Simulation summary

Crystal, System, Functional, Remark, Result
H3O⁺-mediated Si–O bond hydrolysis in Si(OH)2F–OSi(OH)3 (SiO2 cluster model) in aqueous solution, "1 additional explicit water molecule(s), etchant 1 mol/L, associative pathway", ωB97M-V/SMD//B3LYP-D4, this method missed its lab check; with so few waters the barrier may be far off, "Gibbs energy barrier at 25 °C (largest rise from the reactants or any minimum reached first) 88.8 kJ/mol; log10 of the Eyring rate per bond in s⁻¹ (25 °C, 1 mol/L of etchant) -2.8; log10 of the second-order Eyring rate constant per bond in L mol⁻¹ s⁻¹ (25 °C, dilute limit) -2.8"
zinc replacing one tantalum atom 3.3 Å below the nitrogen-terminated (10-11) face of ε-phase TaN, -, r²SCAN+rVV10 on rescaled rev-vdW-DF2 geometries, the same calculation in rev-vdW-DF2 missed its lab check on pure metals, "substitution energy (Zn taken from solid Zn, Ta returned to solid Ta) 3.59 eV"
a Zn vacancy near the interface of amorphous HfO2 on amorphous InGaZn4O7, 2.2 Å into the amorphous InGaZn4O7 from interface 1, TASK, one site in one model; a metastable level in HSE06; the glass itself may hold the carrier; the defect moves or rebonds away from this site; includes a wider rearrangement of the stack; a lower state of another sort isn't counted; the same calculation in HSE06 missed its lab check, transition level above valence band of amorphous InGaZn4O7 (+1/0) 0.52 eV
an O vacancy with added N near the interface of SiO2 on Si(001) (model 3), 1.8 Å into the amorphous SiO2 from interface 1, HISS, one site in one model; includes a wider rearrangement of the stack; the defect moves or rebonds away from this site; its depth differs with its charge; not checked against measurements, "passivation reaction energy (negative if exothermic) exchanging atoms with N2 molecules (Fermi level at mid-gap of Si) -1.92 eV; passivation reaction energy (negative if exothermic) from NH3, releasing 3/2 H2 (Fermi level at mid-gap of Si) -0.69 eV"